{"formula": "tetragonal Ni-Pt-Ag-Au compound NiPtAg2Au4", "sg": "P4/mmm", "xc": "EAM (force field)", "softest optical mode frequency at q = 0 (negative if unstable) [cm^-1]": -38.37}
{"formula": "hexagonal potassium silver selenide (K5AgSe3)", "sg": "P-62m", "case": "(0001) plane strained biaxially by +0.75%", "xc": "DFT (PBEsol)", "out-of-plane strain normal to (0001) [%]": -0.015}
{"formula": "trigonal indium aluminum antimonide (InAlSb2)", "sg": "P3m1", "case": "+1.5% uniaxial strain parallel to [11-20]", "xc": "PET-MAD-S 1.6 (machine-learned potential)", "volume [Å³ per atom]": 32.4}
{"formula": "ScInAl2N4", "sg": "I-4", "xc": "DFT (PBEsol)", "G_VRH [GPa]": 70.53, "polycrystalline Young's modulus (Hill) [GPa]": 185.7, "C11 [GPa]": 231.7, "C12 [GPa]": 139.9, "C13 [GPa]": 143.5}
{"formula": "orthorhombic tantalum vanadium carbide (Ta2VC3)", "sg": "Immm", "xc": "PET-MAD-S 1.6 (machine-learned potential)", "volume [Å³ per atom]": 10.4}
{"formula": "monoclinic BiSbS3", "sg": "C2", "xc": "DFT (PBEsol)", "ρ [g/cm^3]": 5.836, "average distance from each atom to its closest neighbor [Å]": 2.559, "unit-cell edge length a [Å]": 9.877, "b lattice parameter [Å]": 7.455, "lattice parameter c [Å]": 6.900, "β angle of the conventional unit cell [°]": 107.0}
{"formula": "rock-salt RbBr", "sg": "Fm-3m", "xc": "DFT (PBE)", "unit-cell edge length a [Å]": 7.019, "ρ [g/cm^3]": 3.177, "average distance from each atom to its closest neighbor [Å]": 3.509, "shortest Br–X distance (X in the first shell) [Å]": 3.509, "distance from bromine to the furthest atom in its first coordination sphere [Å]": 3.509, "expt.": "a = 6.87 Å (NaCl structure), density = 3.349 g/cm³ (NaCl structure, 298 K, X-ray density, X-ray diffraction)"}
{"formula": "rhombohedral Sn2Si3C5", "sg": "R3m", "xc": "DFT (PBEsol)", "ρ [g/cm^3]": 4.905, "average distance from each atom to its closest neighbor [Å]": 1.836, "unit-cell edge length a [Å]": 3.261, "lattice parameter c [Å]": 42.08, "average Sn-site bond length (first coordination sphere) [Å]": 2.122}